Calculated properties

Compound & Symmetry & System & Method & Remark & Result \\
\hline
ordered Hf$_{0.5}$Zr$_{0.5}$O$_2$ & #7 & O monovacancy adjacent to a substitutional F impurity at the O site, orthorhombic (polar), alternating (001) atomic layers of Hf and Zr, defect charge +1, site 1 bond lengths O–Hf 2.12–2.24 Å (×2) and O–Zr 2.15–2.26 Å (×2), site 2 bond lengths O–Hf 2.04–2.13 Å (×2) and O–Zr 2.17 Å (×1) & r²SCAN & such values missed their lab check & initial-state O 1s binding-energy shift from the perfect crystal (one atom 1.9 Å from the defect's centre) 0.40 eV; initial-state O 1s binding-energy shift from the perfect crystal (one atom 2.2 Å from the defect's centre) 0.25 eV; initial-state O 1s binding-energy shift from the perfect crystal (one atom 2.7 Å from the defect's centre) 0.18 eV; initial-state O 1s binding-energy shift from the perfect crystal (one atom 3.1 Å from the defect's centre, the lower in value of 2 sorts there) 0.21 eV; initial-state O 1s binding-energy shift from the perfect crystal (one atom 3.1 Å from the defect's centre, the higher in value of 2 sorts there) 0.40 eV; initial-state O 1s binding-energy shift from the perfect crystal (one atom 3.4 Å from the defect's centre) 0.19 eV \\
monoclinic HfO2 & P21/c & C on O's site next to S on O's site, charge 0, on the O site with 3 Hf at 2.04 to 2.14 Å and the O site with 4 Hf at 2.14 to 2.25 Å & r²SCAN & such values missed their lab check & initial-state O 1s binding-energy shift from the perfect crystal (one atom 3.7 Å from the defect's centre) 0.17 eV; initial-state O 1s binding-energy shift from the perfect crystal (one atom 3.8 Å from the defect's centre) 0.07 eV; initial-state O 1s binding-energy shift from the perfect crystal (one atom 4.7 Å from the defect's centre) 0.24 eV \\
alpha-quartz SiO$_2$ & - & substitutional P impurity at the Si site adjacent to a substitutional B impurity at the Si site, q = 0 & r²SCAN & such values missed their lab check & initial-state O 1s binding-energy shift from the perfect crystal (one atom 0.7 Å from the defect's centre) -1.10 eV; initial-state O 1s binding-energy shift from the perfect crystal (one atom 2.1 Å from the defect's centre) -0.37 eV; initial-state O 1s binding-energy shift from the perfect crystal (one atom 2.4 Å from the defect's centre, the lower in value of 2 sorts there) -0.30 eV; initial-state O 1s binding-energy shift from the perfect crystal (one atom 2.4 Å from the defect's centre, the higher in value of 2 sorts there) 0.87 eV; initial-state O 1s binding-energy shift from the perfect crystal (one atom 2.5 Å from the defect's centre) -0.36 eV; initial-state O 1s binding-energy shift from the perfect crystal (one atom 2.8 Å from the defect's centre) 0.89 eV \\
baddeleyite (ZrO$_2$) & - & substitutional Be impurity at the Zr site, q = -2 & r²SCAN & such values missed their lab check & initial-state O 1s binding-energy shift from the perfect crystal (one atom 1.7 Å from the defect's centre) -0.53 eV; initial-state O 1s binding-energy shift from the perfect crystal (mean over 2 atoms 1.8 Å from the defect's centre) -0.43 eV; initial-state O 1s binding-energy shift from the perfect crystal (one atom 2.6 Å from the defect's centre) -0.95 eV; initial-state O 1s binding-energy shift from the perfect crystal (one atom 2.7 Å from the defect's centre) -0.94 eV; initial-state O 1s binding-energy shift from the perfect crystal (one atom 2.8 Å from the defect's centre, the lower in value of 2 sorts there) -0.89 eV; initial-state O 1s binding-energy shift from the perfect crystal (one atom 2.8 Å from the defect's centre, the higher in value of 2 sorts there) -0.79 eV \\